First-principles data

crystal	case	functional	remark	result
GaN(0001) carrying 3 Cl per 4 outermost Ga	one impact of a neutral 50 eV Ar atom, incident along the normal, on a line that passes 1.65 Å from Cl 1.8 Å above the top and 1.91 Å from Cl 1.8 Å above the top, slab at 0 K, at the moment of the greatest force on the projectile	r²SCAN molecular dynamics	one trajectory, not a mean	force experienced by the projectile 86.5 eV/Å; r_NN(projectile–Ga) 1.36 Å; instantaneous penetration depth of the projectile from the topmost host atom (negative above it) -1.19 Å
the aqueous cleavage of the Ti-O bond of Ti(OH)3-OTi(OH)3 (a cluster model of TiO2) by HF	no further explicit waters, etchant at 1 mol/L, an alternative to the lowest path found, a path on which the metal first binds the new group	PBE0-D3(BJ)/SMD//B3LYP-D4	this method missed its lab check; the metal has fewer neighbors than in many solids, so may react far more easily than its film; the metal may hold too few waters; ωB97M-V's barriers on metals are below measured ones; forms with a further bridge, which can be much lower, were left out	overall free-energy barrier ΔG‡ (25 °C, largest climb from the reactants or any earlier minimum) 69.3 kJ mol⁻¹